DFT results

[optB88-vdW on rev-vdW-DF2 geometries] clean Co(0001), ordered monolayer of the phosphonic acid C8H19O3P (R-PO(OH)2 → RPO3H* + ½ H2, R = octyl), grafting density 4.76 molecules/nm², 1 per simulation cell (remark: this kind of calculation missed its lab check; such changes were mostly too negative; noisy by about 0.05 eV): work function shift ΔΦ on coating = -1.66 eV
[BEEF-vdW on rev-vdW-DF2 geometries] clean Mo(110), ordered monolayer of the carboxylic acid C5H10O2 (R-COOH → RCOO* + ½ H2, R = butyl), grafting density 4.09 molecules/nm², 2 per simulation cell (remark: this kind of calculation missed its lab check; such changes were mostly too negative; a carboxylate has bent over, and binds through its carbon too): work function shift ΔΦ on coating = -0.63 eV
[rev-vdW-DF2] bare Cu(111), ordered monolayer of the phosphonic acid C12H11O3P (R-PO(OH)2 → RPO3H* + ½ H2, R = biphenyl-4-yl), 5.21 molecules per nm², 2 per cell (remark: this kind of calculation missed its lab check; such changes were mostly too negative): work function shift ΔΦ on coating = -1.38 eV
[optB88-vdW on rev-vdW-DF2 geometries] bare α-Al2O3(0001), ordered monolayer of the sulfonic acid C12H26O3S (R-SO3H → RSO3* + H*, R = dodecyl, H* on a surface anion), 2.56 molecules per nm², 1 per cell (remark: this kind of calculation missed its lab check; such changes were mostly too negative): ΔΦ (vacuum level shift, no band bending) = -0.28 eV
[r2SCAN+rVV10 on rev-vdW-DF2 geometries] clean W(110), ordered monolayer of the phosphonic acid C6H7O3P (R-PO(OH)2 → RPO3* + H2, R = phenyl), grafting density 4.72 molecules/nm², 2 per simulation cell (remark: this kind of calculation missed its lab check; such changes were mostly too negative): work function shift ΔΦ on coating = -1.85 eV
[optB88-vdW on rev-vdW-DF2 geometries] bare Ag(111), ordered monolayer of the phosphonic acid C12H27O3P (R-PO(OH)2 → RPO3H* + ½ H2, R = dodecyl), 3.97 molecules per nm², 2 per cell (remark: this kind of calculation missed its lab check; such changes were mostly too negative; noisy by about 0.05 eV): work function shift ΔΦ on coating = -0.57 eV
[r2SCAN+rVV10 on rev-vdW-DF2 geometries] pristine anatase TiO2(101), ordered monolayer of the sulfonic acid C4H10O3S (R-SO3H → RSO3* + H*, R = butyl, H* on a surface anion), grafting density 5.17 molecules/nm², 2 per simulation cell (remark: this kind of calculation missed its lab check; such changes were mostly too negative): ΔΦ (vacuum level shift, no band bending) = -0.82 eV
[r2SCAN+rVV10 on rev-vdW-DF2 geometries] (-111) face of bare monoclinic HfO2, ordered monolayer of the alcohol C10H5F17O (R-OH → RO* + H*, R = 1H,1H,2H,2H-perfluorodecyl, H* on a surface anion), grafting density 2.29 molecules/nm², 1 per simulation cell (remark: this kind of calculation missed its lab check; such changes were mostly too negative): ΔΦ (vacuum level shift, no band bending) = -1.18 eV
[BEEF-vdW on rev-vdW-DF2 geometries] clean Au(111), ordered monolayer of the phosphonic acid C10H6F17O3P (R-PO(OH)2 → RPO3H* + ½ H2, R = 1H,1H,2H,2H-perfluorodecyl), grafting density 3.43 molecules/nm², 1 per simulation cell (remark: this kind of calculation missed its lab check; such changes were mostly too negative; without the herringbone reconstruction): work function shift ΔΦ on coating = 1.12 eV
[BEEF-vdW on rev-vdW-DF2 geometries] α-cristobalite SiO2(101) with 4.9 Q³ silanols per nm², ordered monolayer of the silanetriol C11H26O4Si (O-H* + R-Si(OH)3 → O-Si(OH)2R* + H2O, R = 11-hydroxyundecyl), grafting density 2.45 molecules/nm², 1 per simulation cell (remark: this kind of calculation missed its lab check; such changes were mostly too negative; the silanes aren't cross-linked): ΔΦ (vacuum level shift, no band bending) = -0.62 eV
[BEEF-vdW on rev-vdW-DF2 geometries] Si(100)-(2×1), with one H on each dimer atom, ordered monolayer of the alkyne C14H26 (Si-H* + R-C≡CH → Si-CH=CHR*, R = dodecyl), 3.38 molecules per nm², 2 per cell (remark: this kind of calculation missed its lab check; such changes were mostly too negative): ΔΦ (vacuum level shift, no band bending) = -0.86 eV
[BEEF-vdW on rev-vdW-DF2 geometries] (001) face of bare monoclinic WO3, ordered monolayer of the sulfonic acid C12H26O3S (R-SO3H → RSO3* + H*, R = dodecyl, H* on a surface anion), grafting density 3.69 molecules/nm², 2 per simulation cell (remark: this kind of calculation missed its lab check; such changes were mostly too negative; protons moved, so the layer isn't quite the equation's product): ΔΦ (vacuum level shift, no band bending) = -0.65 eV